First-principles data

According to rev-vdW-DF2, the decomposition of surface-bound MoOCl₄ to surface-bound MoCl₄ and O on Mo(110) with 5.3 coadsorbed H atoms per nm² (supercell area of 1.12 nm²) (remark: this method missed its lab check on clean surfaces' barriers; the saddle has no imaginary mode on a rigid slab; the top lies below the separated reactants or products) has an E_a,app (from the gas-phase reactant) of -5.85 eV and a ΔE_a,app (covered − clean), with gas-phase reference states of 0.07 eV. According to HSE06 on r²SCAN geometries, an In atom (bonded to 5 O at 2.03 to 2.27 Å) in amorphous InGaZnO₄ quenched at 3 K/ps (quenched, defect-free, sample ID 3) (remark: such values missed their lab check, which had only other elements; a learned potential made the glass) has a QCC C_Q for In-115 of -338 MHz. At the BEEF-vdW on rescaled rev-vdW-DF2 geometries level, the S_Rh defect 4.0 Å below the Rh(110) surface (remark: the same calculation in rev-vdW-DF2 missed its lab check on pure metals) shows a ΔE for host + H₂S(g) → host with S replacing one Rh + H₂(g) + Rh(s) of 0.90 eV and a ΔE_seg (this site minus the equivalent site at 5.2 Å depth) of -0.03 eV. At the r²SCAN+rVV10 level, a 6-layer stack of WSe2 in AbA BcB AbA BcB AbA BcB stacking (sites lettered from the bottom, anions in capitals) (remark: not checked against measurements) shows a mean on-site electrostatic potential of layer 2 with respect to that of layer 1 (layers labeled from the bottom) of -39.0 mV, an interlayer electron transfer from layer 1 up to layer 2 of 1.37 ×10¹² cm⁻², a mean on-site electrostatic potential of layer 3 with respect to that of layer 2 (layers labeled from the bottom) of 47.3 mV, an interlayer electron transfer from layer 2 up to layer 3 of -1.50 ×10¹² cm⁻², a mean on-site electrostatic potential of layer 4 with respect to that of layer 3 (layers labeled from the bottom) of -47.1 mV and an interlayer electron transfer from layer 3 up to layer 4 of 1.51 ×10¹² cm⁻². At the PBE0-D3(BJ)//ωB97X-D3(BJ) level, the gas-phase dissociation c-C5HF7 → C5HF6 (SMILES F[C]1C(F)=CC(F)(F)C1(F)F) + F (parent molecule: 1,3,3,4,4,5,5-heptafluorocyclopentene) (remark: not checked against measurements) shows a bond dissociation energy at 0 K of 4.26 eV. At the optB88-vdW//r²SCAN+rVV10 level, the reaction O-H* + HfCp2Me2 → O-Hf(C5H5)Me2* + CpH (HfCp2Me2 = bis(cyclopentadienyl)dimethylhafnium) at a full inhibitor layer of (dimethylamino)trimethylsilane (bound by SiMe3(NMe2) + H* → SiC3H9* + C2H7N; 2.5 per nm²), less one molecule per cell, on amorphous HfO₂ film surface with an areal OH density of 6.7/nm² (surface cell area 1.19 nm²) (remark: not checked against measurements; from a constrained structure, not a true saddle; one patch of a glass that a learned potential made) shows a transition-state energy relative to the separated reactants of 1.06 eV, a surface reaction barrier starting from the adsorbed state of 2.34 eV and an inhibitor-induced shift in transition-state energy (inhibited minus uninhibited surface, each at its best site) of 1.15 eV. According to HSE06, a substitutional iron dopant in Si (energetically preferred configuration in each charge state) has a relaxation volume in charge state +1 with the Fermi level at the valence band maximum of 2.0 Å3, a relaxation volume for q = +1, E_F at the CBM of -0.9 Å3, a (dE_f/dε_∥)_min over orientations, (001) biaxial strain, tension positive, q = +1, E_F = E_VBM of -60 meV/%, a largest (most positive) strain derivative of the formation energy among defect orientations, (001) biaxial tension, charge state +1, Fermi level at the valence band maximum of 75 meV/%, a strain sensitivity of the defect formation energy under [110] uniaxial tensile stress, signed minimum over orientations (q = +1, Fermi level at VBM) of -28 meV/% and an upper limit over orientations of the formation energy vs. tensile strain slope, uniaxial stress along [110], charge +1, Fermi energy at the valence band edge of 35 meV/%. At the HSE06-D3(BJ)//r²SCAN+rVV10 level, the reaction Be (adatom) + Ga (top layer) → Be (top layer) + Ga (adatom) (an adatom's exchange into the top layer) on clean GaSb(110) (1.58 nm² cell) (remark: not checked against measurements) shows a ΔE_rxn of -0.69 eV. At the rev-vdW-DF2//r²SCAN+rVV10 level, the reaction O-[C3H9Si]* + CoCp2 → O-Co(C5H5)* + [C3H9Si]C5H5 (CoCp2 = bis(cyclopentadienyl)cobalt) at a full inhibitor layer of (dimethylamino)trimethylsilane (bound by SiMe3(NMe2) + H* → SiC3H9* + C2H7N; 2.8 per nm²), less one molecule per cell, on amorphous SiO₂ film surface with an areal OH density of 4.1/nm² (surface cell area 1.45 nm²) (remark: not checked against measurements; a structure isn't fully relaxed; from a constrained structure, not a true saddle; one patch of a glass that a learned potential made; the slab has a lower form) shows a transition-state energy relative to the separated reactants of 2.58 eV and a surface reaction barrier starting from the adsorbed state of 3.26 eV. According to r²SCAN + T-matrix and Boltzmann transport, an erbium atom occupying a silicon lattice site in zincblende GeSi (ordered supercell, defect charge +1, Er displaced from the lattice site after relaxation, excluding scattering by free carriers) (remark: this method missed its lab check on dopants that give free carriers; rough, as its electronic state depends on the k-points; the real, disordered material conducts heat much less well; sensitive to a small gap between the defect's levels) has a lattice thermal conductivity at 300 K for a defect concentration of 1 × 10¹⁷ cm⁻³ of 125 W/(m K), a phonon heat conductivity for 1 × 10¹⁸ defects per cubic centimetre at 300 K of 109 W/(m K), a κ_lat(300 K) at a defect concentration of 1×10¹⁹ cm⁻³ of 68.9 W/(m K) and a κ_L at 300 K with 1 × 10²⁰ defects/cm³ of 25.4 W/(m K). At the PBEsol (partly with r²SCAN force constants) + T-matrix and Boltzmann transport level, a germanium atom occupying a carbon lattice site in 4H-SiC (4H, C(h) site, q = +1, S = 1/2, n_def = 1×10²⁰ cm⁻³, no phonon-carrier scattering) (remark: the same calculation in r2SCAN missed its lab check on dopants that give free carriers; the defect's scattering is probably a little low; leaves out scattering by the defect's spin or reorientation; rough, as its electronic state depends on the k-points; sensitive to a small gap between the defect's levels) shows a κ_L (⊥ c, 300 K) of 144 W/(m K) and a lattice thermal conductivity along the c axis at 300 K of 137 W/(m K). At the RPBE-D3//r²SCAN+rVV10 level, RuCpEt(CO)2 adsorbed on amorphous Al2O3 with 7.2 OH per nm² (adsorbed as the whole molecule, 0.90 per square nanometre) (remark: not checked against measurements; one small patch, and a learned potential made the glass; the surface is metastable, as it has a lower form) shows an adsorption energy, defined as E(adsorbate/surface) − E(surface) − E(free adsorbate) of -0.92 eV. At the r²SCAN level, an In atom (neighbours O at 2.18, 2.19, 2.21, 2.24 and 2.26 Å; nearest metal Zn at 3.16 Å; 4.48 Å from the defect) at interstitial H (charge 0; as H on metal; nearest metals Zn at 1.8 Å, Zn at 1.8 Å, Zn at 1.8 Å, In at 2.9 Å and Zn at 3.3 Å) in In-Ga-Zn oxide (amorphous, 5:1:6 metal atomic ratio) (remark: a learned potential made the glass; the structure isn't a minimum in HSE06; this form is never the stable one in HSE06) shows a s-orbital spin population in the atom's PAW sphere of -0.002 electrons, a p spin population ρ_p inside the atom's PAW sphere of 0.000 electrons and a d-projected spin population within the atomic PAW sphere of 0.001 electrons. According to PBEsol, an Cu self-adatom at a close-packed step on Cu(100), W impurities filling alternate edge positions (remark: the added element's arrangement is assumed) has an energy change on moving from the terrace to the foot of the step of -0.524 eV. According to RPBE + Boltzmann transport, orthorhombic B4 Ti3 (space group Immm) (remark: the same calculation in r2SCAN missed its lab check) has an a-axis phonon-limited resistivity at 673 K of 25.6 micro-ohm cm, an electrical resistivity due to phonon scattering at 673 K, current along b of 52.2 micro-ohm cm, a ρ_ph along the c axis at 673 K of 56.0 micro-ohm cm and a direction-averaged phonon-limited resistivity at 673 K of 39.5 micro-ohm cm. At the rev-vdW-DF2//r²SCAN+rVV10 level, the reaction Hf* + 4 F* + 2 Sn(acac)2(g) → Hf vacancy + HfF2(acac)2(g) + 2 SnF(acac)(g) at a top Hf atom (originally bonded to already come out onto the surface, 6.3 Å from its site, and has 6 F) on fluorinated monoclinic HfO2(-111), with 18.3 F per nm² (in a rebuilt form of the surface, 1.31 nm² cell) (remark: r2SCAN+rVV10 missed its lab check on which materials etch; the surface has many rebuilt forms, and lower ones may exist; the surface is metastable, as it has a lower form) shows an overall reaction energy, normalized per atom removed of 1.37 eV. At the rev-vdW-DF2//r²SCAN+rVV10 level, the reaction O-H* + MoCp2H2 → O-MoH(C5H5)2* + H2 (MoCp2H2 = bis(cyclopentadienyl)dihydridomolybdenum) on TiN(111) + 1 ML O (next-layer N sites) + 1/3 ML H (on O) (surface cell area 0.93 nm²) (remark: not checked against measurements) shows a net reaction energy with reactants and products at infinite separation of 0.74 eV. At the optB88-vdW//r²SCAN+rVV10 level, the reaction [C5H13O2Si]* + Mo(CO)6 → [C5H13O2Si]Mo(CO)5* + CO at a full inhibitor layer of trimethoxy(propyl)silane (bound by Si(nPr)(OMe)3 → SiC5H13O2* + CH2O* + ½ H2; 2.0 per nm²) on bare (110) face of tungsten (surface cell area 1.48 nm²) (remark: not checked against measurements; the separated products may be too high) shows a net reaction energy with reactants and products at infinite separation of 1.08 eV. At the PBE0-D3(BJ)/SMD//B3LYP-D4 level, the aqueous cleavage of the Ge-Si bond of Ge(OSiH3)2(SiH3)-SiH3 (a cluster model of SiGe under its native oxide) by HF (3 further explicit waters, etchant at 1 mol/L, associative path) (remark: this method missed its lab check; in ωB97M-V/SMD it lies below a neighboring minimum, so is no barrier from that side) shows a free energy of TS1 with respect to the isolated reactants at 25 °C (Ge–F formation with 2 H transfers) of 42.8 kJ mol⁻¹. According to CCSD(T)//PBE0-D3(BJ), the gas-phase reaction Te(vinyl)Cl → TeCl + vinyl (remark: not checked against measurements; spin-orbit coupling is treated only roughly) has a BDE_298 of 257.6 kJ mol⁻¹. At the LAK on r²SCAN geometries level, an O atom (bonded to 1 In, 1 Ga and 2 Zn; 3.71 Å from the defect) at an O vacancy (charge 0; the missing O was bonded to 1 In and 2 Ga; nearest metals Ga at 1.4 Å, In at 1.7 Å, Ga at 2.9 Å, Zn at 3.3 Å and Ga at 3.4 Å) in In-Ga-Zn oxide (amorphous, 1:2:1 metal atomic ratio) (remark: such values missed their lab check; a learned potential made the glass) shows a C_Q(¹⁷O) of -3.13 MHz. At the PBE0-D3(BJ)//ωB97X-D3(BJ) level, the appearance of Cl⁺ from gaseous CoClBr₂ under electron impact (co-products: CoBr₂ + 2 e⁻) (remark: not checked against measurements) shows a thermodynamic threshold energy at 0 K of 14.97 eV. According to r²SCAN+rVV10, initially bare β-Si3N4(10-10), after adsorbing 1.5 Cl per nm² (1.32 nm² cell) (remark: a rebuilt layer, which a real surface needn't reach) has a number of broken back bonds per cell of 3. At the r²SCAN level, the Σ3 (111)[1-10] symmetric tilt grain boundary in CsCl-type NiAl (pulled along its normal at 0 K with the lateral lattice held, 32-site bicrystal 4.0 Å across at its narrowest with boundaries 14 Å apart, 450 eV cutoff, strain counted from the clean bicrystal's length) (remark: not fully relaxed) shows a largest interstitial hole radius at 18% strain, measured to the nearest atom centre of 2.9 Å and a largest lateral slip between neighbouring atoms (at 18% strain) of 0.1 Å.